DFT results

[r2SCAN] CaMg5Cu2 (space group Immm, No. 71), (010) facet, 8.2 Å thick film: E_vac − EF = 3.3 eV
[vdW-DF3-opt2] LaRuFeSi2 (space group I-4m2, No. 119), Y at the La position, 1-in-5 replacement: mean density of states in a window of roughly ±0.4 eV centred on EF = 0.688 states/eV per atom